Formula, System, Theory, Remark, Result
gaseous HfBr3, 10 Pa in 100 Pa of N2, unimolecular rate theory on CCSD(T)//PBE0-D3(BJ), the same calculation in ωB97M-V missed its lab check on main-group rates, log10 of an upper bound on the total one-step unimolecular decomposition rate in s⁻¹ (100 °C) -44.4; log10 of an upper bound on the total one-step unimolecular decomposition rate in s⁻¹ (200 °C) -32.3; log10 of an upper bound on the total one-step unimolecular decomposition rate in s⁻¹ (300 °C) -24.5; log10 of an upper bound on the total one-step unimolecular decomposition rate in s⁻¹ (400 °C) -19.1
gaseous CH3CH2CH3, "p = 10 Pa, p(N2) = 100 Pa", unimolecular rate theory on ωB97M(2)//PBE0-D3(BJ), the same calculation in ωB97M-V missed its lab check on main-group rates, log10 of an upper bound on the total one-step unimolecular decomposition rate in s⁻¹ (100 °C) -33.3; log10 of an upper bound on the total one-step unimolecular decomposition rate in s⁻¹ (200 °C) -22.1; log10 of an upper bound on the total one-step unimolecular decomposition rate in s⁻¹ (300 °C) -14.9; log10 of an upper bound on the total one-step unimolecular decomposition rate in s⁻¹ (400 °C) -9.8; temperature at which an upper bound on the total one-step unimolecular decomposition rate reaches 0.01 s⁻¹ 675 °C
gaseous C2H4, 10 Pa in 100 Pa of N2, unimolecular rate theory on CCSD(T)//PBE0-D3(BJ), the same calculation in ωB97M-V missed its lab check on main-group rates; faster routes may be missing, log10 of an upper bound on the total one-step unimolecular decomposition rate in s⁻¹ (100 °C) -48.8; log10 of an upper bound on the total one-step unimolecular decomposition rate in s⁻¹ (200 °C) -35.4; log10 of an upper bound on the total one-step unimolecular decomposition rate in s⁻¹ (300 °C) -26.7; log10 of an upper bound on the total one-step unimolecular decomposition rate in s⁻¹ (400 °C) -20.6
gaseous NiCp2, "p = 10 Pa, p(N2) = 100 Pa", unimolecular rate theory on CCSD(T)//PBE0-D3(BJ), the same calculation in ωB97M-V missed its lab check on main-group rates, log10 of an upper bound on the total one-step unimolecular decomposition rate in s⁻¹ (100 °C) -31.5; log10 of an upper bound on the total one-step unimolecular decomposition rate in s⁻¹ (200 °C) -20.6; log10 of an upper bound on the total one-step unimolecular decomposition rate in s⁻¹ (300 °C) -13.5; log10 of an upper bound on the total one-step unimolecular decomposition rate in s⁻¹ (400 °C) -8.5; temperature at which an upper bound on the total one-step unimolecular decomposition rate reaches 0.01 s⁻¹ 600 °C